Simulation summary

Crystal  System  Functional  Remark  Result
Pt(111) surface with a 1/4 ML (2×2) oxygen overlayer in fcc hollow sites  surface O atom (bonded to 2 Pt, and to Ru of the adsorbate; 0.3 Å above the adsorbate-free surface's top heavy atom) beside the adsorbed product of the step Ru(dmbd)(CO)3 → Ru(dmbd)(CO)2* + CO* (dmbd = 2,3-dimethylbutadiene), coverage 0.94 per nm²  r²SCAN ΔSCF on r²SCAN+rVV10 geometries  its lab check passed, but had no case like this; the program warned about the relaxation's electronic state; the product may have lower forms  O 1s binding energy (referenced to the Fermi level, calibrated to one measured line) 529.58 eV
amorphous SiO2 terminated with 2.1 OSiMe3 and 2.1 OH per nm²  surface O atom (bonded to H and Si, and to Hf of the adsorbate; donating an H bond to O; 2.8 Å below the adsorbate-free surface's top heavy atom; one of 2 alike) beside intact adsorbed HfCl4, coverage 0.69 per nm²  r²SCAN ΔSCF on r²SCAN+rVV10 geometries  its lab check passed, but had no case like this; one small patch, and a learned potential made the glass; the surface is metastable, as it has a lower form  O 1s core ionization energy (relative to the vacuum level of the surface with no adsorbate, calibrated using one experimental peak) 538.21 eV; oxygen 1s core-electron binding energy shift (ΔCEBE) from the same level in the substrate 0.63 eV; O 1s XPS shift due to initial-state effects, measured from the substrate's own peak 0.52 eV; final-state (screening) contribution to the O 1s binding energy shift from the substrate line 0.11 eV
hydroxylated monoclinic HfO2 (-111) facet with 2.3 terminal OH and 2.3 μ-OH groups per nm²  surface O atom (bonded to 2 Hf, and to Al of the adsorbate; 0.7 Å below the adsorbate-free surface's top heavy atom) beside the adsorbed product of the step O-H* + O-AlMe(OiPr)* → (O)2Al(OiPr)* + CH4 (earlier: AlMe2(OiPr) monomer binds at O-H and loses Me as CH4), coverage 0.76 per nm²  r²SCAN ΔSCF on r²SCAN+rVV10 geometries  its lab check passed, but had no case like this; the product may have lower forms  O 1s core ionization energy (relative to the vacuum level of the surface with no adsorbate, calibrated using one experimental peak) 535.11 eV; oxygen 1s core-electron binding energy shift (ΔCEBE) from the same level in the substrate -0.10 eV; O 1s XPS shift due to initial-state effects, measured from the substrate's own peak -0.59 eV; final-state (screening) contribution to the O 1s binding energy shift from the substrate line 0.49 eV
hydroxylated hexagonal La2O3(0001), with 10.0 OH per nm²  O atom (in AlClHO; bonded to H and Al; accepting an H bond from O) of the adsorbed product of the step O-AlCl2* + H2O → O-AlCl(OH)* + HCl (earlier: AlCl3 monomer binds at O-H and loses Cl as HCl), coverage 0.83 per nm²  HSE06 ΔSCF on r²SCAN+rVV10 geometries  its lab check passed, but had no case like this; one of several forms of this termination; the surface is metastable, as it has a lower form; the product may have lower forms; a little less sure, as it converged slowly  O 1s core ionization energy (relative to the vacuum level of the surface with no adsorbate, calibrated using one experimental peak) 535.58 eV
monoclinic ZrO2(001) hydroxylated to 7.5 bridged OH groups/nm²  O atom (in C4H10AlO; bonded to C and Al, and to Zr of the surface) of the adsorbed product of the step O-H* + AlMe2(OiPr) → O-AlMe(OiPr)* + CH4, coverage 0.93 per nm²  HSE06 ΔSCF on r²SCAN+rVV10 geometries  its lab check passed, but had no case like this; the product may have lower forms  O 1s core ionization energy (relative to the vacuum level of the surface with no adsorbate, calibrated using one experimental peak) 536.03 eV; oxygen 1s core-electron binding energy shift (ΔCEBE) from the same level in the substrate 0.98 eV
bare β-Ga2O3 (010) surface  surface O atom (bonded to H and 2 Ga; level with the adsorbate-free surface's top heavy atom) beside the adsorbed product of the step H2O → OH* + H* (H2O dissociates at a bond to H), coverage 0.73 per nm²  r²SCAN ΔSCF on r²SCAN+rVV10 geometries  its lab check passed, but had no case like this; the surface is metastable, as it has a lower form; the product may have lower forms  O 1s core ionization energy (relative to the vacuum level of the surface with no adsorbate, calibrated using one experimental peak) 538.63 eV; oxygen 1s core-electron binding energy shift (ΔCEBE) from the same level in the substrate 2.29 eV; O 1s XPS shift due to initial-state effects, measured from the substrate's own peak 1.40 eV; final-state (screening) contribution to the O 1s binding energy shift from the substrate line 0.89 eV
bare rutile TiO2(110)  surface O atom (bonded to 2 Ti, and to In of the adsorbate; level with the adsorbate-free surface's top heavy atom; one of 2 alike) beside the adsorbed product of the step InMe3 → InMe2* + Me*, coverage 0.87 per nm²  r²SCAN ΔSCF on r²SCAN+rVV10 geometries  its lab check passed, but had no case like this; the product may have lower forms  O 1s core ionization energy (relative to the vacuum level of the surface with no adsorbate, calibrated using one experimental peak) 535.67 eV; oxygen 1s core-electron binding energy shift (ΔCEBE) from the same level in the substrate -0.39 eV; O 1s XPS shift due to initial-state effects, measured from the substrate's own peak -0.46 eV; final-state (screening) contribution to the O 1s binding energy shift from the substrate line 0.07 eV
OH/H-terminated AlN(10-10) (one OH on each top-layer Al, one H on each top-layer N)  surface O atom (bonded to H and Al, and to Al of the adsorbate; donating an H bond to O; level with the adsorbate-free surface's top heavy atom) beside intact adsorbed AlMe3, coverage 1.08 per nm²  HSE06 ΔSCF on r²SCAN+rVV10 geometries  its lab check passed, but had no case like this; the surface is metastable, as it has a lower form  O 1s core ionization energy (relative to the vacuum level of the surface with no adsorbate, calibrated using one experimental peak) 536.90 eV
bare, unpassivated NiSi(010) (space group No. 62, Pnma setting, b shortest)  O atom (bonded to C and Ti) of intact adsorbed Ti(OiPr)4, coverage 0.44 per nm²  RPBE ΔSCF on r²SCAN+rVV10 geometries  its lab check passed, but had no case like this; the thin slab distorts; the surface is metastable, as it has a lower form; partly dissociated, with a bond stretched by over 18%  O 1s binding energy (referenced to the Fermi level, calibrated to one measured line) 531.71 eV
hydroxylated alpha-phase Al2O3 (0001) with 15.3 × 10¹⁴ bridging OH groups per cm²  O atom (in CH3AlClO3; bonded to O and C; accepting an H bond from O) of the adsorbed product of the step O-AlMeCl* + O3 → O-AlCl(CH2-OOOH)* (earlier: AlMe2Cl monomer binds at O-H and loses Me as CH4), coverage 0.73 per nm²  HSE06 ΔSCF on r²SCAN+rVV10 geometries  its lab check passed, but had no case like this; the product may have lower forms  O 1s core ionization energy (relative to the vacuum level of the surface with no adsorbate, calibrated using one experimental peak) 537.60 eV; oxygen 1s core-electron binding energy shift (ΔCEBE) from the same level in the substrate 3.45 eV
clean Ag(111) surface  O atom (in OH; bonded to H, and to 3 Ag of the surface) of the adsorbed product of the step H2O → OH* + H* (H2O dissociates at a bond to H), coverage 0.87 per nm²  PBEsol ΔSCF on r²SCAN+rVV10 geometries  the product may have lower forms  O 1s binding energy (referenced to the Fermi level, calibrated to one measured line) 530.27 eV
hydroxyl-covered wurtzite-type ZnO(0001) bearing 5.6 bridge-bonded OH groups per square nanometer  surface O atom (bonded to H and Zn, and to Zn of the adsorbate; donating an H bond to O; 0.7 Å above the adsorbate-free surface's top heavy atom) beside the adsorbed product of the step O-ZnMe* + H2O → O-Zn(OH)* + CH4 (earlier: ZnMe2 binds at O-H and loses Me as CH4), coverage 0.92 per nm²  PBEsol ΔSCF on r²SCAN+rVV10 geometries  its lab check passed, but had no case like this; the slab has an unscreened polarization field; the slab's own field lowers the top's lines by roughly 0.2 eV against the substrate's; the product may have lower forms  O 1s core ionization energy (relative to the vacuum level of the surface with no adsorbate, calibrated using one experimental peak) 534.63 eV; oxygen 1s core-electron binding energy shift (ΔCEBE) from the same level in the substrate 1.11 eV